ordered LiGaSe₁.₅Te₀.₅ (C2), (010) plane strained biaxially by +2%, remaining dimensions unchanged / r2SCAN / calculated band gap 2.36 eV